Calculated properties

With DFT (r2SCAN), we obtain for Heusler Pd2ZrSn a CIE L* of 71, a colour parameter a* of 2, a yellowness (b*) of 1 and a CIELAB chroma C* of 3.

With DFT (r2SCAN), we obtain for Ni3Co3S8 in R-3m, #166 a Co–S nearest-neighbor distance of 2.16 Å and a Ni–S nearest-neighbor distance of 2.29 Å.

With hybrid DFT (HSE06), we obtain for C6H6BrClKNO3S in P21/c a computed minimum direct band gap of 4.25 eV and a computed band gap with SOC of 4.19 eV.

With r2SCAN+rVV10, we obtain for Sr3La3ScSe8 in R-3m (remark: metallic, and in good metals electrons carry most of the heat) a Pugh's ratio B/G of 1.77, a P-wave velocity VP of 4.32 km s⁻¹, a transverse elastic wave velocity vt of 2.45 km s⁻¹, a Debye velocity of 2.73 km s⁻¹, a Debye temp. of 261 K and an amorphous limit of the lattice thermal conductivity of 0.53 W m-1 K-1.

With r2SCAN+U, we obtain for K2VF6 in C2/m, #12 a b-axis electron effective mass of 9.3 m0.

With DFT (r2SCAN), we obtain for RbAlTiO4 in Pna21, #33 an E_above_hull of 5 meV per atom, an atomization energy per atom of 5.97 eV/atom and a ρ_calc of 3.12 g cm⁻³.

With r2SCAN+rVV10 shifted to the HSE06 gap, we obtain for K3SmAc2Te6 in C2/m, #12 an index of refraction at 589 nm for light polarized 34° from the c-axis of 2.49, a refractive index at 589 nm for light polarized along b of 2.72 and a refractive index at 589 nm for light polarized at 50° to a of 2.72.

With DFT (r2SCAN), we obtain for HfNiRhAu in Pmmm, #47 a cell volume per atom of 15.1 A^3/atom.

Calculations on CrMn5Fe2 in I4/mmm with DFT (r2SCAN) yield a cell volume per atom of 13.2 A^3/atom.

With DFT (r2SCAN), we obtain for CaLaPd2Pt6B2 in P6/mmm, #191 a CIE L* of 80, a colour parameter a* of 0.00, a yellowness (b*) of 2 and a CIELAB chroma C* of 2.

With r2SCAN shifted to the HSE06 gap, we obtain for TlCaZrF7 in Cmcm an index of refraction along a at a wavelength of 589 nm of 1.60, a refractive index at 589 nm for light polarized along b of 1.61 and a refractive index n in the crystallographic c direction at λ = 589 nm of 1.60.

Calculations on Ba3Ce2UN6 in C2/m, #12 with DFT (r2SCAN) yield a Ba 5p PDOS per atom integrated over occupied states of 5.9, a mean energy of the filled barium 5p states measured from the Fermi level of -13.68 eV, a Ce 5d PDOS per atom integrated over occupied states of 1.7, a mean energy of the filled cerium 5d states measured from the Fermi level of -2.86 eV, a Ce 4f PDOS per atom integrated over occupied states of 0.9 and a mean energy of the filled cerium 4f states measured from the Fermi level of -1.79 eV.

With r2SCAN+U, we obtain for InCrTaO6 in P42nm a 300 K effective density of valence-band states NV of 1.1e+20 cm^-3, an energy separation to the next valence band of the same spin of 0.00 eV and an absolute VBM↑–VBM↓ separation of 0.31 eV.

With r2SCAN+rVV10, we obtain for Na2Po in Fm-3m a formation enthalpy of -0.94 eV/atom.

Calculations on La2CoIr in Amm2, #38 with DFT (r2SCAN) yield a N(EF) of 0.64 per eV per atom.

Calculations on GdRhSi in Pnma, #62 with DFT (r2SCAN) yield a formation enthalpy of -1.03 eV/atom.